Calculated properties

PBEsol ΔSCF on r2SCAN geometries run on α-Al2O3 (R-3c), interstitial Pt, charge +4, atom: Pt with 6 O at 1.98 Å and 2 Al at 2.37 Å, part of the defect (remark: such values missed their lab check, which had only other elements; metastable, as the same atoms form a lower defect) finished: Pt 4f core-level shift with respect to Pt_Al in the +1 charge state = 2.10 eV